{"formula": "Na3US4", "sg": "Cmmm", "xc": "DFT-r2SCAN", "average Bader charge of Na [e]": 0.86, "average Bader charge of U [e]": 2.18, "average Bader charge of S [e]": -1.19}